We ran HSE06 on O-vacancy defect near the interface of an amorphous Hf<sub>0.5</sub>Zr<sub>0.5</sub>O<sub>2</sub> film on amorphous SiO<sub>2</sub> (5.6 Å into the a-Hf<sub>0.5</sub>Zr<sub>0.5</sub>O<sub>2</sub> layer from interface 1, bonded to 3 Zr, E<sub>F</sub> at E<sub>V</sub>(a-Hf<sub>0.5</sub>Zr<sub>0.5</sub>O<sub>2</sub>), reference: O<sub>2</sub> molecules) (remark: one site in one model; not checked against measurements) and found that its formation energy (charge +1) is 1.66 eV, its formation energy (charge 0) is 6.01 eV and its formation energy (charge -2) is 15.42 eV.

When solid Ga2(C2H6NO)2(Me)4 (C2H6NO has SMILES CN(C)[O-]) (molecular crystal, space group P21/c, Z = 2 in the primitive cell) is calculated with rev-vdW-DF2, the density is 1.558 g/cm³, the lattice constant along the unique axis is 8.605 Å and the lowest optical phonon wavenumber at Γ is 31 cm-1.

When the gas-phase dissociation SiEtF3⁺ → SiEtF2 + F⁺ is calculated with ωB97M-V//ωB97X-D3(BJ) (remark: not checked against measurements), the dissociation energy at 0 K is 13.68 eV.

When a single Co adatom on Co(0001) under 3% of biaxial compression is calculated with transition-state theory on RPBE (remark: not checked against measurements), the rate per path of hopping in the easiest direction (25 °C) is 3.5e+10 s⁻¹ and the rate per path of hopping in the easiest direction (100 °C) is 8.2e+10 s⁻¹.

We ran ωB97M(2)//PBE0-D3(BJ) on the gas-phase reaction SnMe3(OEt) → SnMe3 + OEt (remark: not checked against measurements) and found that its bond dissociation enthalpy at 298 K is 349.4 kJ/mol.

When wurtzite AlN with 12.5% Sc on the cation sublattice (zero pressure, single Al<sub>42</sub>Sc<sub>6</sub>N<sub>48</sub> SQS realization, uniform (no nucleation or domain walls) switching through the layered hexagonal structure) is calculated with r2SCAN+rVV10 (remark: not checked against measurements), the switching barrier is 164.5 meV per formula unit and the energy of the reversed state relative to the start, with the dopants left in place is 1.2 meV per formula unit.

We ran r2SCAN-D4//ωB97X-D3(BJ) on the gas-phase dissociative electron attachment e⁻ + IrCp(CO)2 → Ir(CO)2⁻ + Cp (remark: not checked against measurements) and found that its thermochemical threshold energy at 0 K is 1.82 eV.

When a bilayer of GaSe-type In2SSe (S-In-In-Se from the bottom) on InSe in AbbA AbbA stacking (sites labeled bottom to top, uppercase for anions and lowercase for cations, strained to the same lattice parameter) is calculated with rev-vdW-DF2 (remark: not checked against measurements; sensitive to the choice of valence shells), the energy relative to AbbA BccB stacking is 91.95 meV per unit cell and the interlayer spacing between the facing atomic planes is 3.738 Å.

We ran GGA-PBEsol on Cr-doped polar orthorhombic ZrO<sub>2</sub> (Pca2₁) with Cr on 12.5% of cation sites and charge-compensating vacancies on 3.12% of O sites (zero stress, single Zr<sub>28</sub>Cr<sub>4</sub>O<sub>62</sub> SQS, single domain, axis 1 ∥ long axis, axis 3 ∥ P (fluorite reference)) (remark: not checked against measurements) and found that its elastic constant C11 is 330 GPa, its elastic constant C22 is 352 GPa, its elastic constant C33 is 357 GPa, its elastic constant C23 is 131 GPa, its elastic constant C13 is 114 GPa and its elastic constant C12 is 142 GPa.

When Pb(C<sub>2</sub>H<sub>3</sub>O<sub>2</sub>)(H<sub>2</sub>O)<sub>3</sub>⁺ (aq) (roughly square pyramidal, singlet, ligand bound by 2 carboxyl O; ligand, in any protonation state: acetate) is calculated with ωB97M-V/SMD//B3LYP-D4 with no outer waters, the lowest Wiberg bond order from Pb to the ligand's carboxyl O is 0.21, the highest Wiberg bond order from Pb to the ligand's carboxyl O is 0.30, the lowest Wiberg bond order from Pb to water is 0.21 and the highest Wiberg bond order from Pb to water is 0.22.

When the gas-phase dissociative electron attachment e⁻ + TiCl3(OMe) → TiCl3 + OCH3⁻ is calculated with ωB97M-V//ωB97X-D3(BJ) (remark: not checked against measurements; unsure, as CCSD(T) disagrees), the thermochemical threshold energy at 0 K is 2.35 eV.

We ran DD-PBE0 on r2SCAN geometries on an extra Na atom in amorphous ZnSnO3 (Fermi level at mid-gap) (remark: not checked against measurements; a learned potential made the glass) and found that its most stable charge state is 1 e.

When Al(CH<sub>3</sub>)<sub>2</sub>F(ads) → Al(CH<sub>3</sub>)<sub>2</sub>(ads) + F(ads) on Al-terminated Al<sub>3</sub>Ta(110) is calculated with rev-vdW-DF2 (remark: this method missed its lab check; the top lies below the separated reactants or products), the activation barrier from the adsorbed reactant is 0.63 eV and the energy of the transition state relative to the gas-phase reactant is -0.93 eV.

We ran LAK on r2SCAN geometries on an O atom (bonded to 2 In, 1 Ga and 1 Zn at 1.90 to 2.27 Å) in amorphous phase of In-Ga-Zn-O with 4:1:1 cation stoichiometry (quenched structure 1, no defects) (remark: such values missed their lab check; a learned potential made the glass; the sign means little, as η is near 1) and found that its quadrupole coupling C_Q of ¹⁷O is -2.45 MHz.

When substitutional gold next to substitutional aluminum in Si-I (total magnetic moment 1 μB for q = -1 and 0 μB for q = -2) is calculated with DD-r2SCAN (remark: such values missed their lab check), the relaxation energy (charge -1, from the geometry of charge -2) is 0.13 eV, the Huang Rhys factor (charge -1, from the geometry of charge -2) is 8.4, the effective phonon energy (charge -1, along the -1/-2 configuration coordinate) is 15 meV, the relaxation energy (charge -2, from the geometry of charge -1) is 0.13 eV, the Huang Rhys factor (charge -2, from the geometry of charge -1) is 8.4 and the effective phonon energy (charge -2, along the -1/-2 configuration coordinate) is 15 meV.

We ran optB88-vdW//rev-vdW-DF2 on an adlayer of C2H5 on Al/Rh-terminated RhAl(110) (1.01 nm² cell) (remark: not checked against measurements; a forced packing, past saturation) and found that its mean formation energy per adsorbate (9.9 per nm², against CH4(g) and H2(g)) is 2.26 eV.

When the gas-phase reaction PtMe2(cod) → PtMe(cod) + Me (cod: 1,5-cyclooctadiene) is calculated with CCSD(T)//PBE0-D3(BJ) (remark: not checked against measurements), the bond dissociation enthalpy at 298 K is 300.9 kJ/mol.

When a Si dangling bond (backed by three Si, a centre of the Pb family) near the interface of SiO2 on Si(001) (model 2) (1.2 Å into the Si from interface 2, total charge 0, reaction: Si-H + H2O → Si-OH + H2) is calculated with r²SCAN (remark: one path at one site in one model; not checked against measurements), the energy of the initial state relative to the neutral passivated site alone and H2O in the gas is 0.34 eV and the energy of the final state relative to the neutral passivated site alone and H2O in the gas is 0.02 eV.

We ran r2SCAN + a Boltzmann size-effect model on FeSi-type AlPt ((110) single crystal, transport along [001], fully diffuse surface scattering (p = 0)) (remark: not checked against measurements; its bulk resistivity comes from a calculation that missed its lab check; leaves out conduction by topological surface states) and found that its thin-film resistivity at 295 K (5 nm thick) is 52.2 μΩ cm, its thin-film resistivity at 295 K (10 nm thick) is 39.2 μΩ cm and its thin-film resistivity at 295 K (20 nm thick) is 31.5 μΩ cm.

When a shorted capacitor of polar (Pca21) Hf0.5Zr0.5O2 (111) between Ru(0001) electrodes (6 cation planes thick, ordered alloy, hcp Ru strained to fit the film, abrupt single-domain model, polarization counted from cubic fluorite, with 1/2 F added for each outermost cation at its top interface, polarized toward the top interface) is calculated with TASK on r2SCAN+rVV10 geometries (remark: the same calculation in HSE06 missed its lab check), the electron barrier (interface that the polarization points away from) is 2.26 eV, the electron barrier (interface that the polarization points toward) is 2.55 eV, the hole barrier (interface that the polarization points away from) is 3.11 eV and the hole barrier (interface that the polarization points toward) is 2.82 eV.

When an H atom (of a hydroxyl; nearest O at 0.985 and 1.67 Å; its O has Ga at 1.94 Å (which has 5 O), In at 2.20 Å (6 O)) at interstitial H (charge -1; as a hydroxyl; nearest metals Ga at 2.5 Å, Ga at 2.6 Å, In at 2.7 Å, In at 2.7 Å and In at 2.8 Å) in amorphous phase of In-Ga-Zn-O with 2:1:1 cation stoichiometry is calculated with LAK on r2SCAN geometries (remark: such values missed their lab check, which had only other elements; a learned potential made the glass; metals trap two of the electrons, and in HSE06 such forms are almost never as stable as charge +1; includes a lasting rearrangement of the glass), the quadrupole coupling C_Q of ²H is 0.218 MHz and the field-gradient asymmetry η is 0.04.

When the reaction Li* + F* + SiCl4(g) → LiCl* + SiFCl3(g) at a top Li atom (originally bonded to 5 F) on LiF(100) (1.18 nm² cell) is calculated with r2SCAN+rVV10 (remark: not checked against measurements), the reaction energy of the ligand's uptake is -0.25 eV.

When an Cu atom inserted into amorphous SiBCN containing 8% H (charge q = +1, E<sub>F</sub> − E<sub>VBM</sub> = E<sub>g</sub>/2, mean of the per-cell minimum-energy sites) is calculated with PBEsol on r2SCAN geometries (remark: not checked against measurements; the glass is a bond-switching model; the guest binds to a flaw of the glass in some cells; the glass settled further in some cells), the solution energy (against bulk Cu) is 0.61 eV and the solution energy (against a free Cu atom) is -3.46 eV.

When the Si-terminated HfSi(210) slab with SiHBr<sub>2</sub> adsorbed (bulk axes b < c < a) is calculated with r2SCAN+rVV10//rev-vdW-DF2 (remark: the same calculation in rev-vdW-DF2 missed its lab check; some starts fell apart, so it may be short-lived), the formation energy (against HBr(g), SiH4(g) and H2(g)) is -3.51 eV.